Calculated properties

| Compound | Case | Method | Remark | Initial-state O 1s binding-energy shift (relative to its element's mean in the defect-free film) [eV] | Initial-state O 1s binding-energy shift (relative to the same atom without the defect) [eV] |
|---|---|---|---|---|---|
| non-crystalline InGaZnO$_4$ formed by cooling at 270 kelvin per picosecond | O atom (bonded to 2 In, 1 Ga and 1 Zn; to 1 In, 1 Ga and 1 Zn without the defect; 2.95 Å from the defect) at an O vacancy holding one H (charge +1; as H on metal; the missing O was bonded to 1 In and 2 Ga; nearest metals Ga at 1.8 Å, Ga at 2.0 Å, In at 2.5 Å, In at 3.2 Å and Zn at 3.2 Å) | r2SCAN meta-GGA | not checked against measurements; a learned potential made the glass; includes a lasting rearrangement of the glass; without the cell's charged background, about 0.2 eV higher per unit of positive charge; with the core hole its sign may differ | 0.78 | 0.68 |